DFT results

GGA-PBEsol run on Ta-Pd compound TaPd3 [#11], nickel-on-palladium substitution (site 4 of 4), 1 in every 24 substituted finished: density of electronic states g(E) within roughly 0.4 eV on either side of the Fermi level = 0.435 states/eV per atom